| crystal | symmetry | functional | phonon thermal conductivity along a at 300 K from the BTE with HSE06 force constants [W/(m K)] | phononic thermal conductivity κ_ph parallel to the crystallographic b axis at 300 K from the BTE at the HSE06 level [W/(m K)] | lattice thermal cond. κ_latt ∥ c (T = 300 K, HSE06, Boltzmann eq.) [W/(m K)] | thermal-conductivity-weighted median phonon mean free path at 300 K from HSE06 BTE calculations [nm] | average isotopically pure lattice thermal conductivity at 300 K (BTE, HSE06) [W/(m K)] | 4-phonon scattering normalised by total scattering for heat-transporting modes at 300 K (phonon Boltzmann equation, HSE06 hybrid DFT) [%] |
|---|---|---|---|---|---|---|---|---|
| CaAu2O4 | I41/amd | HSE06 hybrid DFT | 14.54 | 14.54 | 1.11 | 29.9 | 10.08 | 11.5 |
| Sr6ZrO8 | Fm-3m | HSE06 hybrid DFT | 4.47 | 4.47 | 4.47 | 40.0 | 4.48 | 6.2 |